Computed values

ωB97M-V/SMD//B3LYP-D4 predicts that the aqueous cleavage of the Si-O bond of SiH2(OH)-OSiH3 (a cluster model of hydrogen silsesquioxane) by water (helped by H3PO4) (3 further explicit waters, etchant at 1 mol/L, an alternative to the lowest path found, direct path with no adduct) (remark: this method missed its lab check) has an effective activation Gibbs energy at 25 °C (maximum rise above the lowest preceding minimum, reactants included) of 81.4 kJ/mol.

ωB97M-V/C-PCM//B3LYP-D4 predicts that the aqueous reaction of the H2PO4⁻ ion with Al(OH)2(H2O)–OSi(OH)3 (a molecular model of aluminum silicate) to cleave the Al–O linkage (3 further explicit waters, etchant at 1 mol/L, a path on which the metal first binds the new group) (remark: this method missed its lab check; the metal has fewer neighbors than in many solids, so may react far more easily than its film; the metal may hold too few waters; ωB97M-V's barriers on metals are below measured ones; forms with a further bridge, which can be much lower, were left out) has an effective activation Gibbs energy at 25 °C (maximum rise above the lowest preceding minimum, reactants included) of 56.0 kJ/mol and a log10(k_Eyring/s⁻¹) per bond at 25 °C with 1 mol/L etchant of 3.0.

ωB97M-V/SMD//B3LYP-D4 gives the wet-etch step in which aqueous H2O2 breaks the Ta-O bond of the Ta2O5 cluster model TaO(OH)2-OTaO(OH)2 while keeping its own O-O bond (3 further explicit waters, etchant at 1 mol/L, an alternative to the lowest path found, a path on which the metal first binds the new group) (remark: this method missed its lab check; the metal has fewer neighbors than in many solids, so may react far more easily than its film; the metal may hold too few waters; ωB97M-V's barriers on metals are below measured ones; forms with a further bridge, which can be much lower, were left out) an effective activation Gibbs energy at 25 °C (maximum rise above the lowest preceding minimum, reactants included) of 70.1 kJ/mol.

PBE0-D3(BJ)/SMD//B3LYP-D4 gives HF-assisted hydrolysis of the Si–O bond in Si(OSiH3)2(CH3)-OSiH3 (a low-k organosilicate cluster model) in aqueous solution (3 further explicit waters, etchant at 1 mol/L, an alternative to the lowest path found, associative path) (remark: this method missed its lab check) an effective activation Gibbs energy at 25 °C (maximum rise above the lowest preceding minimum, reactants included) of 105.2 kJ/mol.

ωB97M-V/SMD//B3LYP-D4 predicts that Si–N bond rupture upon HF attack on the silicon nitride model compound SiF3-N(SiH3)2 in aqueous media (3 further explicit waters, etchant at 1 mol/L, associative path) (remark: this method missed its lab check; ωB97M-V's Si-N barriers are far below those from measured etch rates) has an effective activation Gibbs energy at 25 °C (maximum rise above the lowest preceding minimum, reactants included) of 34.0 kJ/mol, a log10(k_Eyring/s⁻¹) per bond at 25 °C with 1 mol/L etchant of 6.8 and an Eyring log(k2/M⁻¹ s⁻¹) per bond at 25 °C and infinite dilution of 6.8.

PBE0-D3(BJ)/SMD//B3LYP-D4 predicts that the aqueous cleavage of the Sn-O bond of Sn(OH)3-OSn(OH)2CH3 (a cluster model of a tin-oxo resist) by HF2⁻ (3 further explicit waters, etchant at 1 mol/L, an alternative to the lowest path found, a path on which the metal first binds the new group) (remark: this method missed its lab check; the metal has fewer neighbors than in many solids, so may react far more easily than its film; the metal may hold too few waters; ωB97M-V's barriers on metals are below measured ones; forms with a further bridge, which can be much lower, were left out) has an effective activation Gibbs energy at 25 °C (maximum rise above the lowest preceding minimum, reactants included) of 52.8 kJ/mol.

PBE0-D3(BJ)/SMD//B3LYP-D4 predicts that the aqueous cleavage of the In-O bond of In(OH)2(H2O)-OSn(OH)3 (a cluster model of an oxide of In, Ga, Zn or Sn, such as IGZO or ITO) by OH⁻ (3 further explicit waters, etchant at 1 mol/L, hydrolysis) (remark: this method missed its lab check; the metal has fewer neighbors than in many solids, so may react far more easily than its film; the metal may hold too few waters; ωB97M-V's barriers on metals are below measured ones; forms with a further bridge, which can be much lower, were left out) has an effective activation Gibbs energy at 25 °C (maximum rise above the lowest preceding minimum, reactants included) of 36.0 kJ/mol and a log10(k_Eyring/s⁻¹) per bond at 25 °C with 1 mol/L etchant of 6.5.

DLPNO-CCSD(T)/CBS//B3LYP-D4 plus ωB97M-V/SMD solvation gives the aqueous cleavage of the Si-O bond of SiF2-O in the ring SiF2O(SiH2O) (a cluster model of strained SiO2) by water (3 further explicit waters, in pure water, an alternative to the lowest path found, associative path) (remark: this method missed its lab check; rough, as a constrained structure stands in for a saddle) an effective activation Gibbs energy at 25 °C (maximum rise above the lowest preceding minimum, reactants included) of 29.0 kJ/mol.

LC-ωPBE-D3(BJ)/SMD//B3LYP-D4 gives the aqueous cleavage of the Ge-O bond of Ge(OH)3-OGe(OH)3 (a cluster model of GeO2) by HF (3 further explicit waters, etchant at 1 mol/L, associative path) (remark: this method missed its lab check) an effective activation Gibbs energy at 25 °C (maximum rise above the lowest preceding minimum, reactants included) of 35.5 kJ/mol and a log10(k_Eyring/s⁻¹) per bond at 25 °C with 1 mol/L etchant of 6.6.

ωB97M-V/C-PCM//B3LYP-D4 predicts that the aqueous oxidation of the Ge-Ge bond of GeH(SiH3)2-GeH3 (a cluster model of SiGe) by HO2⁻ (3 further explicit waters, etchant at 1 mol/L, multistep oxidation) (remark: this method missed its lab check; ωB97M-V's barriers for Ge and SiGe are far above those from measured etch rates) has an effective activation Gibbs energy at 25 °C (maximum rise above the lowest preceding minimum, reactants included) of 115.7 kJ/mol and a log10(k_Eyring/s⁻¹) per bond at 25 °C with 1 mol/L etchant of -7.5.

LC-ωPBE-D3(BJ)/SMD//B3LYP-D4 gives the aqueous oxidation of the Si-Ge bond of Si(OH)3-GeH3 (a cluster model of SiGe) by HO2⁻ (3 further explicit waters, etchant at 1 mol/L, multistep oxidation) (remark: this method missed its lab check; ωB97M-V's barriers for Ge and SiGe are far above those from measured etch rates) an effective activation Gibbs energy at 25 °C (maximum rise above the lowest preceding minimum, reactants included) of 63.8 kJ/mol and a log10(k_Eyring/s⁻¹) per bond at 25 °C with 1 mol/L etchant of 1.6.

PBE0-D3(BJ)/SMD//B3LYP-D4 gives the oxidation of the Si–Si bond in the silicon cluster model SiHF2–SiH3 by aqueous peracetic acid (3 further explicit waters, etchant at 1 mol/L, multistep oxidation) (remark: this method missed its lab check) an effective activation Gibbs energy at 25 °C (maximum rise above the lowest preceding minimum, reactants included) of 43.0 kJ/mol and a log10(k_Eyring/s⁻¹) per bond at 25 °C with 1 mol/L etchant of 5.3.

PBE0-D3(BJ)/SMD//B3LYP-D4 gives the NH3-assisted Hf-O hydrolysis step in aqueous etching of HfO2 (modeled by the Hf(OH)3-OHf(OH)3 cluster) (3 further explicit waters, etchant at 1 mol/L, hydrolysis) (remark: this method missed its lab check; the metal has fewer neighbors than in many solids, so may react far more easily than its film; the metal may hold too few waters; ωB97M-V's barriers on metals are below measured ones; forms with a further bridge, which can be much lower, were left out) an effective activation Gibbs energy at 25 °C (maximum rise above the lowest preceding minimum, reactants included) of 52.5 kJ/mol and a log10(k_Eyring/s⁻¹) per bond at 25 °C with 1 mol/L etchant of 3.6.

ωB97M-V/SMD//B3LYP-D4 predicts that aqueous-phase Si–O bond scission by H2O in the Si(OH)3–OB(OH)2 cluster model of borosilicate glass (3 further explicit waters, in pure water, associative path) (remark: this method missed its lab check) has an effective activation Gibbs energy at 25 °C (maximum rise above the lowest preceding minimum, reactants included) of 77.9 kJ/mol and a log10 of the Eyring rate constant per bond (s⁻¹) in pure water at 25 °C of -0.8.

PBE0-D3(BJ)/SMD//B3LYP-D4 predicts that the aqueous cleavage of the Si-Si bond of SiH(GeH3)(SiH3)-SiH3 (a cluster model of SiGe) by F⁻ (3 further explicit waters, etchant at 1 mol/L, an alternative to the lowest path found, associative path) (remark: this method missed its lab check) has an effective activation Gibbs energy at 25 °C (maximum rise above the lowest preceding minimum, reactants included) of 134.5 kJ/mol.

PBE0-D3(BJ)/SMD//B3LYP-D4 gives aqueous Ge-Ge hydrolysis in SiGe modeled as the Ge(SiH3)2(OH)-GeH3 cluster (3 further explicit waters, in pure water, associative path) (remark: this method missed its lab check; ωB97M-V's barriers for Ge and SiGe are far above those from measured etch rates) an effective activation Gibbs energy at 25 °C (maximum rise above the lowest preceding minimum, reactants included) of 141.4 kJ/mol and a log10 of the Eyring rate constant per bond (s⁻¹) in pure water at 25 °C of -12.0.

LC-ωPBE-D3(BJ)/SMD//B3LYP-D4 predicts that the aqueous cleavage of the Si-O bond of Si(OH)3-OC2H5 (a cluster model of deposited SiO2) by HF2⁻ (3 further explicit waters, etchant at 1 mol/L, associative path) (remark: this method missed its lab check) has an effective activation Gibbs energy at 25 °C (maximum rise above the lowest preceding minimum, reactants included) of 54.0 kJ/mol and a log10(k_Eyring/s⁻¹) per bond at 25 °C with 1 mol/L etchant of 3.3.

LC-ωPBE-D3(BJ)/SMD//B3LYP-D4 predicts that the hydrolytic scission of the Si–Si bond of the silicon model cluster Si(OH)3-SiH3 in water with assistance from ethylenediamine (EDA) (3 further explicit waters, etchant at 1 mol/L, an alternative to the lowest path found, associative path) (remark: this method missed its lab check) has an effective activation Gibbs energy at 25 °C (maximum rise above the lowest preceding minimum, reactants included) of 59.6 kJ/mol.

r2SCAN-D4/SMD//B3LYP-D4 gives the aqueous cleavage of the Sn-O bond of Sn(OH)3-OGa(OH)2(H2O) (a cluster model of an oxide of In, Ga, Zn or Sn, such as IGZO or ITO) by H2O2 (keeping its O-O bond) (3 further explicit waters, etchant at 1 mol/L, a path on which the metal first binds the new group) (remark: this method missed its lab check; the metal has fewer neighbors than in many solids, so may react far more easily than its film; the metal may hold too few waters; ωB97M-V's barriers on metals are below measured ones; forms with a further bridge, which can be much lower, were left out) an effective activation Gibbs energy at 25 °C (maximum rise above the lowest preceding minimum, reactants included) of 49.3 kJ/mol and a log10(k_Eyring/s⁻¹) per bond at 25 °C with 1 mol/L etchant of 4.2.

LC-ωPBE-D3(BJ)/SMD//B3LYP-D4 predicts that the aqueous cleavage of the Si-N bond of Si(SiH3)(NH2)2-NHSiH3 (a cluster model of silicon-rich nitride) by OH⁻ (3 further explicit waters, etchant at 1 mol/L, associative path) (remark: this method missed its lab check; ωB97M-V's Si-N barriers are far below those from measured etch rates) has an effective activation Gibbs energy at 25 °C (maximum rise above the lowest preceding minimum, reactants included) of 56.4 kJ/mol and a log10(k_Eyring/s⁻¹) per bond at 25 °C with 1 mol/L etchant of 2.9.

DLPNO-CCSD(T)/CBS//B3LYP-D4 plus ωB97M-V/SMD solvation gives the aqueous cleavage of the Si-H bond of Si(SiH3)(CH3)(OH)-H (a cluster model of silicon with carbon) by OH⁻ (3 further explicit waters, etchant at 1 mol/L, associative path) (remark: this method missed its lab check) an effective activation Gibbs energy at 25 °C (maximum rise above the lowest preceding minimum, reactants included) of 66.1 kJ/mol and a log10(k_Eyring/s⁻¹) per bond at 25 °C with 1 mol/L etchant of 1.2.

ωB97M-V/C-PCM//B3LYP-D4 gives the aqueous cleavage of the Zn-O bond of Zn(OH)(H2O)2-OSn(OH)3 (a cluster model of an oxide of In, Ga, Zn or Sn, such as IGZO or ITO) by HF (3 further explicit waters, etchant at 1 mol/L, a path on which the metal first binds the new group) (remark: this method missed its lab check; the metal has fewer neighbors than in many solids, so may react far more easily than its film; the metal may hold too few waters; ωB97M-V's barriers on metals are below measured ones; forms with a further bridge, which can be much lower, were left out) an effective activation Gibbs energy at 25 °C (maximum rise above the lowest preceding minimum, reactants included) of 49.8 kJ/mol and a log10(k_Eyring/s⁻¹) per bond at 25 °C with 1 mol/L etchant of 4.1.

r2SCAN-D4/SMD//B3LYP-D4 gives the aqueous cleavage of the Ge-H bond of Ge(GeH3)2F-H (a cluster model of germanium) by HF (3 further explicit waters, etchant at 1 mol/L, an alternative to the lowest path found, direct path with no adduct) (remark: this method missed its lab check; ωB97M-V's barriers for Ge and SiGe are far above those from measured etch rates) an effective activation Gibbs energy at 25 °C (maximum rise above the lowest preceding minimum, reactants included) of 104.8 kJ/mol.

ωB97M-V/SMD//B3LYP-D4 predicts that the Mo–O bond-breaking step in the wet etching of MoO3 (modeled by the MoO2(OH)-OMoO2OH cluster) by CH3COOH(aq) (3 further explicit waters, etchant at 1 mol/L, an alternative to the lowest path found, a path on which the metal first binds the new group) (remark: this method missed its lab check; the metal has fewer neighbors than in many solids, so may react far more easily than its film; the metal may hold too few waters; ωB97M-V's barriers on metals are below measured ones; forms with a further bridge, which can be much lower, were left out) has an effective activation Gibbs energy at 25 °C (maximum rise above the lowest preceding minimum, reactants included) of 67.3 kJ/mol.